DFT results

Compound	Symmetry	measured	Functional	Result
Os2SnGe2	#60	-	r2SCAN+rVV10	density ρ 12.99 g/cm^3; E_hull (compound itself excluded from the hull) 93 meV/atom; cohesive energy 5.71 eV atom⁻¹
ThCoC	#131	-	DFT-r2SCAN	density ρ 10.10 g/cm^3; E_hull (compound itself excluded from the hull) 3 meV/atom; cohesive energy 6.40 eV atom⁻¹; electronic density of states at the Fermi level N(EF) 0.45 per eV per atom
LiTi2Al5	#123	-	DFT-PBE	density ρ 3.15 g/cm^3; E_hull (compound itself excluded from the hull) 21 meV/atom; cohesive energy 4.02 eV atom⁻¹; electronic density of states at the Fermi level N(EF) 0.34 per eV per atom
Ti4Au2C2N	P-3m1	-	DFT-r2SCAN	density ρ 9.21 g/cm^3; E_hull (compound itself excluded from the hull) 28 meV/atom; cohesive energy 6.10 eV atom⁻¹; electronic density of states at the Fermi level N(EF) 0.63 per eV per atom
ZnInGaSe4	#82	-	r2SCAN+rVV10	density ρ 5.33 g/cm^3; E_hull (compound itself excluded from the hull) 2 meV/atom; cohesive energy 3.34 eV atom⁻¹
KNaLiPd3	#160	-	DFT-r2SCAN	density ρ 5.63 g/cm^3; cohesive energy 2.80 eV atom⁻¹; electronic density of states at the Fermi level N(EF) 0.248 per eV per atom
K2Ge3O7	P-421m	-	r2SCAN+rVV10	density ρ 3.69 g/cm^3; E_hull (compound itself excluded from the hull) 32 meV/atom; cohesive energy 4.78 eV atom⁻¹
CaAlB4	#65	-	DFT-r2SCAN	density ρ 3.00 g/cm^3; cohesive energy 5.42 eV atom⁻¹; electronic density of states at the Fermi level N(EF) 0.10 per eV per atom
Y3Au3Sb4	#220	density = 9.35 g/cm³ (directly measured density)	DFT-r2SCAN	density ρ 9.19 g/cm^3; E_hull (compound itself excluded from the hull) -44 meV/atom; cohesive energy 4.21 eV atom⁻¹
SrPtSn	#62	-	r2SCAN+rVV10	density ρ 9.25 g/cm^3; E_hull (compound itself excluded from the hull) -43 meV/atom; cohesive energy 4.78 eV atom⁻¹; electronic density of states at the Fermi level N(EF) 0.39 per eV per atom
BeB	P213	-	DFT-r2SCAN	density ρ 2.34 g/cm^3; cohesive energy 4.24 eV atom⁻¹; electronic density of states at the Fermi level N(EF) 0.214 per eV per atom
NaGaGe	#129	-	DFT-r2SCAN	density ρ 4.27 g/cm^3; cohesive energy 2.79 eV atom⁻¹; electronic density of states at the Fermi level N(EF) 0.167 per eV per atom
KRu2As2	#139	-	r2SCAN+rVV10	density ρ 6.18 g/cm^3; E_hull (compound itself excluded from the hull) -52 meV/atom; cohesive energy 4.55 eV atom⁻¹; electronic density of states at the Fermi level N(EF) 0.48 per eV per atom
Ca2SnSe4	#65	-	r2SCAN+rVV10	density ρ 4.33 g/cm^3; E_hull (compound itself excluded from the hull) 51 meV/atom; cohesive energy 4.15 eV atom⁻¹
NaIrS2	#160	-	DFT-r2SCAN	density ρ 6.39 g/cm^3; E_hull (compound itself excluded from the hull) 31 meV/atom; cohesive energy 4.36 eV atom⁻¹
CsAgBr2	#63	-	DFT-r2SCAN	density ρ 4.83 g/cm^3; E_hull (compound itself excluded from the hull) -1 meV/atom
FeRu4Os	#187	-	DFT-r2SCAN	density ρ 13.44 g/cm^3; cohesive energy 6.27 eV atom⁻¹; electronic density of states at the Fermi level N(EF) 0.756 per eV per atom
GaSi3P	#9	-	DFT-r2SCAN	density ρ 3.06 g/cm^3; E_hull (compound itself excluded from the hull) 102 meV/atom; cohesive energy 4.15 eV atom⁻¹
ordered PbZr0.5Ti0.5O3	#146	-	DFT-r2SCAN	density ρ 7.98 g/cm^3; E_hull (compound itself excluded from the hull) 31 meV/atom; cohesive energy 5.92 eV atom⁻¹
Ti3Ga	#139	-	DFT-r2SCAN	density ρ 5.44 g/cm^3; electronic density of states at the Fermi level N(EF) 0.769 per eV per atom
ordered RbTa0.5Nb0.5O3	#12	-	DFT-r2SCAN	density ρ 5.39 g/cm^3; E_hull (compound itself excluded from the hull) 4 meV/atom; cohesive energy 6.08 eV atom⁻¹
K2NbO3(OH)	#6	-	DFT-r2SCAN	density ρ 3.64 g/cm^3; E_hull (compound itself excluded from the hull) 6 meV/atom; cohesive energy 5.00 eV atom⁻¹
Cs2SF6	#160	-	r2SCAN+rVV10	density ρ 3.90 g/cm^3; cohesive energy 3.40 eV atom⁻¹
YP2O6F	#12	-	DFT-r2SCAN	density ρ 3.26 g/cm^3; cohesive energy 5.79 eV atom⁻¹